Calculated properties

* In-P bond breaking by H2O in the water-solvated In(OH)2(H2O)-PH2 cluster model of InP, hydrolysis in pure water, 6 additional explicit water molecules: ωB97M-V/SMD//B3LYP-D4 (remark: this method missed its lab check; includes the metal's uptake of water; the metal may hold too few waters) reactant complex (RC) electronic energy relative to infinitely separated reactants -89.7 kJ/mol, ΔE_elec(TS1), H transfer, referenced to separated reactants 29.9 kJ/mol, electronic energy of the intermediate relative to the separated reactants (with the bond whole and no new group other than water on the metal) -44.4 kJ/mol, Eel(TS2, In–P cleavage) − Eel(separated reactants) -44.4 kJ/mol, ΔE_elec of the product complex vs. separated reactants -45.1 kJ/mol
* the aqueous oxidation of the Si-H bond of Si(OH)-H on an edge of a ten-atom cage cut from silicon and capped with H, as on a (100) face (a cluster model of silicon) by H2O2 with HCl, 3 further explicit waters, etchant at 1 mol/L, its parts already together, multistep oxidation: ωB97M-V/SMD//B3LYP-D4 (remark: this method missed its lab check) reactant complex (RC) electronic energy relative to infinitely separated reactants -42.5 kJ/mol, ΔE_elec of TS1 (Si–O formation, H transfer) vs. separated reactants -11.5 kJ/mol, first-intermediate (adduct) electronic energy relative to the free reactants -18.0 kJ/mol, electronic energy of TS2 (H transfer) relative to the separated reactants -11.7 kJ/mol, INT2 (adduct) electronic energy relative to infinitely separated reactants -13.3 kJ/mol, electronic energy of the third transition state relative to the separated reactants (H-O forms, Si-H breaks, O-O breaks and 2 H transfers) 55.6 kJ/mol
* aqueous Si-Si bond cleavage of Si(OH)F-Si by water with H3PO4 assisting, ten-atom silicon cage capped with H, edge site, as on the (100) face (cluster model), 3 added explicit waters, c(etchant) = 1 mol/L, along the associative path: ωB97M-V/SMD//B3LYP-D4 (remark: this method missed its lab check) reactant complex (RC) electronic energy relative to infinitely separated reactants -48.0 kJ/mol, ΔE_elec of TS1 (Si–O formation, H transfer) vs. separated reactants 4.1 kJ/mol, first-intermediate (adduct) electronic energy relative to the free reactants 1.5 kJ/mol, ΔEel(TS2, Si–Si cleavage) vs. separated reactants 26.5 kJ/mol, electronic energy of IM2 (bond cleaved, new group attached to the centre) with respect to the isolated reactants 3.0 kJ/mol, ΔEel of the H-transfer transition state TS3 vs. separated reactants 18.6 kJ/mol
* aqueous Si-Si bond cleavage of SiH(OH)-Si by water with NH3 assisting, ten-atom silicon cage capped with H, edge site, as on the (100) face (cluster model), with 3 extra water molecules treated explicitly, 1 mol L⁻¹ etchant, direct pathway involving no adduct: ωB97M-V/SMD//B3LYP-D4 (remark: this method missed its lab check) reactant complex (RC) electronic energy relative to infinitely separated reactants -52.5 kJ/mol, electronic energy of the first transition state relative to the separated reactants (Si-O forms, Si-Si breaks and H transfer) -11.4 kJ/mol, electronic energy of intermediate IM (target bond cleaved, entering group bonded to the central atom) measured from the separated-reactant limit -59.5 kJ/mol, electronic energy of TS2 (H transfer) relative to the separated reactants -27.0 kJ/mol, ΔE_elec of the product complex vs. separated reactants -116.5 kJ/mol
* aqueous-phase hydrolysis of the Si–C linkage in Si(OH)2F-CH3, a cluster mimicking a low-dielectric-constant organosilicate, with the assistance of NH3, 3 added explicit waters, c(etchant) = 1 mol/L, along the associative path: ωB97M-V/SMD//B3LYP-D4 (remark: this method missed its lab check) reactant complex (RC) electronic energy relative to infinitely separated reactants -47.7 kJ/mol, ΔE_elec of TS1 (Si–O formation, H transfer) vs. separated reactants -4.4 kJ/mol, electronic energy of the intermediate (IM, adduct) relative to the separated-reactant asymptote -41.8 kJ/mol, E_elec(TS2, Si–C breaking and H transfer) − E_elec(separated reactants) 95.7 kJ/mol, ΔE_elec of the product complex vs. separated reactants -132.6 kJ/mol
* aqueous cleavage of the Si-O bond of Si(OH)2-O in the ring Si(OH)2O(SiH2O)2 (a cluster model of strained SiO2) by HF2⁻ with NH4⁺, 3 more waters included explicitly, 1 mol dm⁻³ etchant with its components already associated, proceeds associatively: ωB97M-V/SMD//B3LYP-D4 (remark: this method missed its lab check) reactant complex (RC) electronic energy relative to infinitely separated reactants -51.0 kJ/mol, ΔE_elec of TS1 (Si–F formation, H transfer) vs. separated reactants -30.5 kJ/mol, electronic energy of the intermediate (IM, adduct) relative to the separated-reactant asymptote -40.6 kJ/mol, ΔEel(TS2, Si–O cleavage + 2 H transfers) vs. separated reactants -17.4 kJ/mol, ΔE_elec of the product complex vs. separated reactants -66.4 kJ/mol
* cleavage of the Si–Si bond in the Si cluster model Si(OH)3-SiH2SiH3 by aqueous OH⁻, 3 added explicit waters, c(etchant) = 1 mol/L, along the associative path: ωB97M-V/SMD//B3LYP-D4 (remark: this method missed its lab check) reactant complex (RC) electronic energy relative to infinitely separated reactants -94.1 kJ/mol, electronic energy of transition state 1 (silicon–oxygen bond formation) referenced to the infinitely separated reactants -48.4 kJ/mol, first-intermediate (adduct) electronic energy relative to the free reactants -78.0 kJ/mol, ΔEel(TS2, Si–Si cleavage) vs. separated reactants -66.8 kJ/mol, electronic energy of IM2 (bond cleaved, new group attached to the centre) with respect to the isolated reactants -110.4 kJ/mol, ΔEel of the H-transfer transition state TS3 vs. separated reactants -85.6 kJ/mol
* aqueous cleavage of the Si-H bond of Si(OSiH3)(SiH3)2-H (a cluster model of silicon's native oxide) by HF with H3O⁺, 3 more waters included explicitly, 1 mol dm⁻³ etchant with its components already associated, proceeds associatively: ωB97M-V/SMD//B3LYP-D4 (remark: this method missed its lab check) reactant complex (RC) electronic energy relative to infinitely separated reactants -30.2 kJ/mol, ΔEel(separated reactants → TS1, Si–F formation + 2 H transfers) -1.4 kJ/mol, first-intermediate (adduct) electronic energy relative to the free reactants -22.7 kJ/mol, electronic energy of TS2 (H transfer) relative to the separated reactants -1.1 kJ/mol, INT2 (adduct) electronic energy relative to infinitely separated reactants -7.8 kJ/mol, electronic energy of the third transition state relative to the separated reactants (Si-H breaks and H transfer) 17.7 kJ/mol